Simulation summary

Crystal	Symmetry	Functional	Calculated min. direct gap minus E_g (TASK mGGA) [eV]
InS	Pnnm	TASK	0.01